Simulation summary

- La$_2$Ni$_3$PtP$_4$ (space group P$\bar{4}$m2): r2SCAN EFG V$_{zz}$ (La) -2.24 ×10²¹ V/m², EFG asymmetry parameter η at the La site 0.58, La quadrupolar coupling constant C$_Q$ (absolute value) 11.2 MHz, maximum lanthanum nuclear quadrupole resonance (NQR) frequency 2.31 MHz
- SrAl$_2$H$_8$ (space group C2/m): r2SCAN EFG V$_{zz}$ (Sr) -4.42 ×10²¹ V/m², EFG asymmetry parameter η at the Sr site 0.82, Sr quadrupolar coupling constant C$_Q$ (absolute value) 32.6 MHz, maximum strontium nuclear quadrupole resonance (NQR) frequency 5.13 MHz, EFG V$_{zz}$ (Al) 0.68 ×10²¹ V/m², EFG asymmetry parameter η at the Al site 0.35